Simulation summary

With r2SCAN+D3(BJ), we obtain for Mg3ZnTe4 (P-43m, #215) (remark: doubtful: it includes the strain energy of another functional's geometry) a ZnTe–MgTe mixing energy (F-43m endmembers as reference) of 14.15 meV per atom.